Compound; Space group; Case; Functional; Remark; Result
HfZrO₄; Pc, #7; Mg–Ta defect pair (Mg_Hf–Ta_Hf), polar orthorhombic phase, Hf and Zr in alternate (001) planes, charge 0, spin 1/2, about C1 symmetry, nucleus: Mg with 6 O at 2.08 to 2.29 Å, part of the defect, 2.1 Å from the atom with the most spin; r2SCAN on HSE06 geometries; -; "C_Q(²⁵Mg) 4.58 MHz; Voronoi spin population of the atom -0.005 electrons"
MgO; -; N–Ti defect pair (N_O–Ti_Mg), charge +2, spin 1/2, about C2v symmetry, nucleus: Mg with 5 O at 2.03 to 2.17 Å and 1 N at 2.18 Å, 2.18 Å from the atom with the most spin, mean of 4 alike; PBEsol on HSE06 geometries; -; "C_Q(²⁵Mg) 2.29 MHz; Voronoi spin population of the atom 0.009 electrons"
diamond (C); -; As–Mg defect pair (As_C–Mg_C), charge 0, spin 1/2, about C3v symmetry, nucleus: Mg with 9 C at 1.82 to 2.19 Å and 1 As at 2.19 Å, part of the defect, 2.19 Å from the atom with the most spin; PBEsol on HSE06 geometries; -; "C_Q(²⁵Mg) 19.9 MHz; Voronoi spin population of the atom 0.047 electrons"
beta-Si₃N₄; -; Mg–O defect pair (Mg_Si–Oᵢ), charge -1, spin 1/2, about Cs symmetry, nucleus: Mg with 4 N at 1.91 to 2.22 Å and 1 O at 2.25 Å, part of the defect, 2.25 Å from the atom with the most spin; DD-PBE0 on HSE06 geometries; -; "C_Q(²⁵Mg) 26.7 MHz; Voronoi spin population of the atom 0.008 electrons"
sapphire (Al₂O₃); -; C–Mg defect pair (C_Al–Mg_Al), charge +2, spin 1, about C1 symmetry, nucleus: Mg with 6 O at 1.94 to 2.25 Å, part of the defect, 1.97 Å from the atom with the most spin; r2SCAN on HSE06 geometries; the sign means little, as η is near 1; C_Q(²⁵Mg) 6.60 MHz
bixbyite In₂O₃; Ia3̄, #206; Hf–Mg defect pair (Hf_In–Mg_In), charge +1, spin 1/2, on the In site with 6 O at a mean 2.18 Å and the In site with 6 O at a mean 2.19 Å, about C1 symmetry, nucleus: Mg with 6 O at 2.12 to 2.20 Å, part of the defect, 2.18 Å from the atom with the most spin; HSE; -; "C_Q(²⁵Mg) 6.24 MHz; EFG asymmetry parameter η 0.21; Voronoi spin population of the atom -0.004 electrons; s contribution to the site's PAW-sphere spin magnetisation -0.001 electrons; PAW-sphere p spin population of the atom -0.001 electrons"
monoclinic Ga₂O₃; -; F–Mg defect pair (F_O–Mg_Ga), charge +1, spin 1/2, on the O site with 3 Ga at a mean 1.91 Å and the Ga site with 6 O at a mean 2.00 Å, about C1 symmetry, nucleus: Mg with 5 O at 1.96 to 2.13 Å and 1 F at 2.11 Å, part of the defect, 2.13 Å from the atom with the most spin; DD-PBE0 on HSE06 geometries; -; "C_Q(²⁵Mg) -10.8 MHz; Voronoi spin population of the atom -0.004 electrons"
GaP; -; Mg–vacancy defect pair (Mg_Ga–V_P), charge -3, spin 1/2, about Cs symmetry, nucleus: Mg with 3 P at 2.59 to 2.64 Å and 3 Ga at 2.80 to 2.95 Å, part of the defect, 2.94 Å from the atom with the most spin; HSE; -; "C_Q(²⁵Mg) -2.89 MHz; EFG asymmetry parameter η 0.43; Voronoi spin population of the atom 0.068 electrons; s contribution to the site's PAW-sphere spin magnetisation -0.001 electrons; PAW-sphere p spin population of the atom 0.004 electrons; d-projected spin magnetization within the atom's PAW sphere 0.003 electrons"
baddeleyite (ZrO₂); -; Mg–Ta defect pair (Mg_Zr–Ta_Zr), charge 0, spin 1/2, about C1 symmetry, nucleus: Mg with 6 O at 2.08 to 2.24 Å, part of the defect, 2.18 Å from the atom with the most spin; HSE; "this charge is never the stable one; the sign means little, as η is near 1"; "C_Q(²⁵Mg) -4.72 MHz; EFG asymmetry parameter η 0.90"
ferroelectric orthorhombic HfO₂; -; Hf-site Mg, charge -1, spin 1/2, about C1 symmetry, nucleus: Mg with 6 O at 2.10 to 2.22 Å, part of the defect, 2.11 Å from the atom with the most spin; HSE; "this charge is never the stable one; the electron may be partly the host's own"; "C_Q(²⁵Mg) 4.86 MHz; EFG asymmetry parameter η 0.85; Voronoi spin population of the atom -0.005 electrons; s contribution to the site's PAW-sphere spin magnetisation -0.001 electrons; PAW-sphere p spin population of the atom -0.001 electrons"
4H-SiC; -; C–Mg defect pair (C_Si–Mg_Si), 4H polytype, charge -1, spin 1/2, on the quasi-cubic site of Si and the quasi-cubic site of Si, about C1 symmetry, nucleus: Mg with 4 C at 2.07 to 2.26 Å, part of the defect, 2.26 Å from the atom with the most spin; DD-PBE0 on HSE06 geometries; -; "C_Q(²⁵Mg) 17.3 MHz; Voronoi spin population of the atom 0.055 electrons"
wurtzite ZnO; P63mc; Cu on Zn's site next to Mg on Zn's site, charge 0, spin 1/2, about C1 symmetry, nucleus: Mg with 4 O at 1.95 to 1.97 Å, part of the defect, 3.24 Å from the atom with the most spin; HSE; -; "C_Q(²⁵Mg) 1.10 MHz; EFG asymmetry parameter η 0.13; Voronoi spin population of the atom -0.001 electrons"